{"formula": "CaSn2Te3", "sg": "Immm", "xc": "PET-OMat-S (machine-learned potential)", "remark": "without LO-TO splitting", "highest zone-center phonon frequency [cm-1]": 155}
{"formula": "TaWMo2", "sg": "Immm", "xc": "DFT-PBEsol", "remark": "without LO-TO splitting", "highest zone-center phonon frequency [cm-1]": 243}